Computed values

[rVV10] orthorhombic W2Se3Te [Imm2], Imm2 order with 36% unlike pairs: unit-cell edge length a = 3.410 Å, unit-cell parameter b = 27.21 Å, unit-cell edge length c = 5.892 Å, calculated density = 8.894 g cm⁻³, mean nearest-neighbour (NN) spacing = 2.606 Å
[GGA-PBE] HfTiGe2Si2 [F222]: unit-cell edge length a = 5.047 Å, unit-cell parameter b = 8.650 Å, unit-cell edge length c = 8.912 Å, calculated density = 7.304 g cm⁻³, mean nearest-neighbour (NN) spacing = 2.650 Å, shortest center-to-vertex distance in the Ti coordination polyhedron = 2.668 Å